Computed values

Within PBEsol+U, FePO4-II is found to have a static dielectric constant of 14.7.

Within r²SCAN, cubic pyrochlore Y2Ge2O7 is found to have a static dielectric constant of 16.7.

monoclinic GdNbO4 was studied in r²SCAN, where its highest phonon frequency equals 833 cm-1, its highest longitudinal phonon frequency at gamma equals 825 cm-1, its mean phonon frequency equals 355 cm-1, its Debye temperature of the mean phonon frequency equals 681 K, its widest phonon gap equals 51 cm-1 and its zero point energy equals 66.0 meV/atom.

Within r²SCAN, RbCd(CO3)F in P-6c2 is found to have an electronic permittivity of 2.56, an ionic permittivity of 3.78, a refractive index of 1.60, a birefringence of 0.123, a reflectance below the gap of 0.053 and an electronic polarisability of 8.73 Å³ per formula unit.

Holes in Li2CdSiS4 in Pmn21 was studied in HSE06 with spin–orbit coupling, where its Seebeck coefficient at 600 K (doping 1e+18 per cm³) equals 699 μV/K, its Seebeck coefficient at 600 K (doping 1e+19 per cm³) equals 501 μV/K, its Seebeck coefficient at 600 K (doping 1e+20 per cm³) equals 304 μV/K and its Seebeck coefficient at 600 K (doping 1e+21 per cm³) equals 121 μV/K.

Within r²SCAN, La2SnO2S3 in Pnma (at 300 K) is found to have a median free path (heat carriers) of 20 nm, a median speed (heat carriers) of 2.4 km/s and a median lifetime (heat carriers) of 8.7 ps.

Within HSE06 with spin–orbit coupling, hole-type charge carriers in Cu2SiO3 in Cmc21 is found to have a Seebeck coefficient at 300 K (doping 1e+18 per cm³) of 608 μV/K, a Seebeck coefficient at 300 K (doping 1e+19 per cm³) of 410 μV/K, a Seebeck coefficient at 300 K (doping 1e+20 per cm³) of 221 μV/K and a Seebeck coefficient at 300 K (doping 1e+21 per cm³) of 97 μV/K.

Within r²SCAN+rVV10, ScPSe2S2 in P-1 (at 600 K) is found to have a frequency below which heat is carried in 100 nm grains (50%) of 38 cm-1 and a frequency below which heat is carried in 100 nm grains (90%) of 136 cm-1.

Within r²SCAN, Fe2Al9 in P21/c is found to have a vibrational free energy (50 K) of 46 meV/atom, a vibrational free energy (100 K) of 44 meV/atom, a vibrational free energy (200 K) of 33 meV/atom, a vibrational free energy (298 K) of 12 meV/atom, a vibrational free energy (600 K) of -92 meV/atom and a vibrational free energy (1000 K) of -288 meV/atom.

MgTiMoO6 in P42nm was studied in r²SCAN (remark: has imaginary modes), where its electronic permittivity equals 6.59, its refractive index equals 2.57, its birefringence equals 0.074, its reflectance below the gap equals 0.193, its electronic polarisability equals 15.0 Å³ per formula unit and its highest polar longitudinal frequency equals 857 cm-1.

Electron carriers in BaAuSeF in Cmme was studied in r²SCAN with spin–orbit coupling, where its Seebeck coefficient at 300 K (doping 1e+18 per cm³) equals -451 μV/K, its Seebeck coefficient at 300 K (doping 1e+19 per cm³) equals -257 μV/K, its Seebeck coefficient at 300 K (doping 1e+20 per cm³) equals -107 μV/K and its Seebeck coefficient at 300 K (doping 1e+21 per cm³) equals -40 μV/K.

K3B6O10Cl in R3m was studied in r²SCAN (remark: signs depend on the cell's orientation), where its piezoelectric strain coefficient (d15) equals -2.5 pC/N, its piezoelectric strain coefficient (d22) equals -0.6 pC/N, its piezoelectric strain coefficient (d31) equals -2.6 pC/N and its piezoelectric strain coefficient (d33) equals 8.5 pC/N.

Within r²SCAN, ScNbNi2Sn2 in R3m is found to have an elastic constant (C11) of 232 GPa, an elastic constant (C12) of 79.1 GPa, an elastic constant (C13) of 79.6 GPa, an elastic constant (C33) of 220 GPa, an elastic constant (C44) of 82.3 GPa and an elastic constant (C14) of 6.7 GPa.

P2S7 in P-1 was studied in r²SCAN+rVV10, where its volume equals 23.9 Å³/atom.

ordered Zr0.25Ti0.75N in Pm-3m (at 600 K) was studied in r²SCAN, where its frequency below which heat is carried (50%) equals 132 cm-1 and its frequency below which heat is carried (90%) equals 210 cm-1.

Within HSE06 with spin–orbit coupling, electron carriers in pyrochlore Ca2Sb2O7 is found to have a Seebeck coefficient at 300 K (doping 1e+18 per cm³) of -339 μV/K, a Seebeck coefficient at 300 K (doping 1e+19 per cm³) of -156 μV/K and a Seebeck coefficient at 300 K (doping 1e+20 per cm³) of -43 μV/K.

ferroelectric LiTaO3 in R3c (at 600 K) was studied in r²SCAN, where its lattice thermal conductivity (a) equals 3.0 W/(m K), its lattice thermal conductivity (b) equals 3.0 W/(m K) and its lattice thermal conductivity (c) equals 4.0 W/(m K).

Hole-type charge carriers in Ca3As2P in P-62m was studied in r²SCAN with spin–orbit coupling (remark: The undoped crystal's own electrons and holes change the coefficient by 10 μV/K or more up to 10¹⁹ per cm³ at 300 K, up to 10²⁰ at 600 K and up to 10²⁰ at 900 K, and the second set's often at heavier doping and lower temperature too. Those values, of which some even have their sign reversed, hang on the gap, and on giving electrons and holes the same relaxation time. r2SCAN usually makes a gap too narrow. HSE06 gives these bands a gap of 0.37 eV), where its highest power factor over relaxation time (300 K) equals 4.1 ×10¹⁰ W/(m K² s), its highest power factor over relaxation time (600 K) equals 14 ×10¹⁰ W/(m K² s) and its highest power factor over relaxation time (900 K) equals 24 ×10¹⁰ W/(m K² s).

BaSiTeO6 in P312 (at 600 K) was studied in r²SCAN, where its median speed (heat carriers along the worst direction) equals 2.0 km/s and its median lifetime (heat carriers along the worst direction) equals 6.7 ps.

Ca2(BO3)Cl in P21/c was studied in r²SCAN, where its rms displacement along one axis at 0 K (Ca) equals 0.048 Å, its rms displacement along one axis at 0 K (B) equals 0.054 Å, its rms displacement along one axis at 0 K (O) equals 0.059 Å and its rms displacement along one axis at 0 K (Cl) equals 0.058 Å.

CuAsO2 in C2 was studied in r²SCAN, where its powder d equals 3.86 pm/V, its largest d with pump and harmonic polarised alike equals 6.84 pm/V and its Miller ratio equals 0.076 pm/V.

SrZr4Se8 in R-3m was studied in r²SCAN, where its electron phonon coupling lambda equals 0.48, its three lowest branches share of lambda equals 24 %, its superconducting temperature equals 0.67 K, its superconducting temperature anisotropic equals 0.93 K, its superconducting temperature by McMillan's formula equals 0.79 K and its superconducting temperature by Allen and Dynes formula equals 0.80 K.

Cu3AsS4 in I-42m was studied in r²SCAN with spin–orbit coupling (remark: The undoped crystal's own electrons and holes change the coefficient by 10 μV/K or more up to 10²⁰ per cm³ at 300 K, up to 10²⁰ at 600 K and up to 10²¹ at 900 K, and the second set's often at heavier doping and lower temperature too. Those values hang on the overlap, and on giving electrons and holes the same relaxation time. r2SCAN can close a real gap. HSE06 gives these bands a gap of 0.72 eV), where its undoped Seebeck coefficient (300 K) equals 19 μV/K, its undoped Seebeck coefficient (600 K) equals 37 μV/K and its undoped Seebeck coefficient (900 K) equals 47 μV/K.

Within r²SCAN with spin–orbit coupling, electron carriers in Ba2CaO3 in P-3m1 is found to have a Seebeck coefficient at 900 K (doping 1e+18 per cm³) of -665 μV/K, a Seebeck coefficient at 900 K (doping 1e+19 per cm³) of -467 μV/K, a Seebeck coefficient at 900 K (doping 1e+20 per cm³) of -272 μV/K and a Seebeck coefficient at 900 K (doping 1e+21 per cm³) of -102 μV/K.